Computed values

low-density a-InGaZnO₄ (ρ = 4.75 g/cm³), H atom (neighbours In at 1.83 Å (which has 4 O), In at 2.16 Å (4 O), In at 2.21 Å (5 O); nearest O at 2.55 and 2.81 Å) at an O vacancy holding one H (charge +1; as H on metal; the missing O was bonded to 3 In; nearest metals In at 1.9 Å, In at 2.1 Å, In at 2.1 Å, Zn at 3.2 Å and Zn at 3.4 Å) by HSE06 on r2SCAN geometries (remark: such values missed their lab check, which had only other elements; a learned potential made the glass) -> quadrupole coupling C_Q of ²H 0.047 MHz, field-gradient asymmetry η 0.67